Within mBJ, Cs<sub>2</sub>MoOF<sub>5</sub> in I4mm, No. 107 (-3.6% (001) biaxial strain, out-of-plane dimension fixed) is found to have a magnetic moment of 0.1 μB/atom.

Within r²SCAN, Ga<sub>2</sub>Al<sub>2</sub>PAs<sub>3</sub> in R3m, No. 160 is found to have a formation enthalpy of -0.6 eV/atom.